Calculated properties

Within PBEsol on HSE06 geometries, Li on the Al site complexed with Ca on the Al site in wurtzite AlN (space group P63mc) (charge 0, spin 1/2, about C1 symmetry, nucleus: Al with 4 N at 1.84 to 1.99 Å, 1.99 Å from the atom with the most spin) is found to have a ²⁷Al nuclear quadrupole coupling constant (NQCC) of 9.22 MHz and a local spin population from Voronoi analysis of 0.007 electrons.